{"formula": "polar-oriented GaN with SiO2 overlayers", "case": "Ga atom (bonded to 3 N at 1.87 to 1.89 Å; 1.0 Å into the GaN from the interface at the Ga face (0001) of GaN) in a stack", "xc": "hybrid DFT (HSE06)", "remark": "one small model of the interface", "intrinsic-atomic-orbital (IAO) charge of Ga (ground state) [e]": 0.97}